Calculated properties

Formula	System	Theory	Remark	log10 of an upper limit on the reaction probability per collision at 100 °C in the high-pressure limit	log10 of an upper limit on the reaction probability per collision at 200 °C in the high-pressure limit	log10 of an upper limit on the reaction probability per collision at 300 °C in the high-pressure limit	log10 of an upper limit on the reaction probability per collision at 400 °C in the high-pressure limit
the gas-phase protolysis GaF3 + CH3CH2OH → Ga(CH3CH2O)F2 + HF	-	collision-limit rate theory on ωB97M-V//ωB97X-D3(BJ)	this method missed its lab check on rates; no saddle was found, and the real rate may be far lower; the pair may be trapped as a complex	-2.6	-2.2	-2.0	-1.8
gas-phase protolysis Rh(hfac)(CO)2 + (CH3)3CNH2 → Rh((CH3)3CNH)(CO)2 + Hhfac	Hhfac: hexafluoroacetylacetone (enol), hfac: hexafluoroacetylacetonate	collision-limit rate theory on ωB97M-V//ωB97X-D3(BJ)	this method missed its lab check on rates; no saddle was found, and the real rate may be far lower	-21.2	-16.4	-13.4	-11.2
the gas-phase protolysis ZrHF3 + H2 → ZrH2F2 + HF	-	collision-limit rate theory on ωB97M-V//ωB97X-D3(BJ)	this method missed its lab check on rates; no saddle was found, and the real rate may be far lower	-29.9	-23.5	-19.3	-16.3
gas-phase conversion of TiHF3 to TiH2F2 via protonolysis by H2 with release of HF	-	collision-limit rate theory on ωB97M-V//ωB97X-D3(BJ)	this method missed its lab check on rates; no saddle was found, and the real rate may be far lower	-27.3	-21.4	-17.5	-14.8